Simulation summary

Be2SSe [I-42d, no. 122], -3% biaxial strain in the (100) plane by TASK => harmonic average of the effective mass of holes over crystal directions 0.478 m0